Formula, System, Method, Remark, Change in conduction band offset at the top electrode relative to the stoichiometric interface [eV]
tetragonal (P4mm) PbTiO3(001) sandwiched between short-circuited Pt(001) electrodes, "17 cation planes, PbO-terminated, fcc Pt strained to the film, abrupt single-domain model, Ba in place of all the outermost cations at the top interface, polarized away from the top interface", r2SCAN+rVV10, not checked against measurements, 0.25
"MFM capacitor at 0 V (ferroelectric: Pca21 Hf0.5Zr0.5O2 (111), both electrodes: Pt (111))", "6 cation planes thick, ordered alloy, fcc Pt strained to fit the film, abrupt single-domain model, polarization counted from cubic fluorite, with Si in place of all the outermost cations at its top interface, polarized away from the top interface", LDA on r2SCAN+rVV10 geometries, "not checked against measurements; an electrode reconstructed; rough, as the potential in the film isn't linear; the film became distorted at an interface; an electrode reconstructed in the reference capacitor", 1.05
orthorhombic (Pca2_1) Hf0.5Zr0.5O2(111) ferroelectric capacitor with Ru(0001) electrodes at zero bias, "6 cation planes thick, ordered alloy, hcp Ru strained to fit the film, abrupt single-domain model, polarization counted from cubic fluorite, with Zn in place of all the outermost cations and 1 O removed for each outermost cation at its top interface, polarized away from the top interface", RPBE on r2SCAN+rVV10 geometries, not checked against measurements, 1.06
Mo(110)/w-Al0.67Sc0.33N(0001)/Mo(110) capacitor in short circuit, "8 cation planes thick, ordered alloy with zigzag chains of the rarer cation, bcc Mo strained to fit the film, single domain, with 1/3 F added for each outermost cation at its top interface, polarized away from the top interface", PBEsol on r2SCAN+rVV10 geometries, not checked against measurements; an interface reacted, 0.02
a shorted capacitor of polar (Pca21) Hf0.5Zr0.5O2 (111) between Rh(111) electrodes, "6 cation planes thick, ordered alloy, fcc Rh strained to fit the film, abrupt single-domain model, polarization counted from cubic fluorite, with 1/2 O removed and 1/2 F added for each outermost cation at its top interface, polarized away from the top interface", RPBE on r2SCAN+rVV10 geometries, not checked against measurements, -0.29
tetragonal (P4mm) BaTiO3(001) sandwiched between short-circuited Pt(001) electrodes, "17 cation planes, BaO-terminated, fcc Pt strained to the film, abrupt single-domain model, Ca in place of all the outermost cations at the top interface, polarized away from the top interface", r2SCAN+rVV10, not checked against measurements, 0.30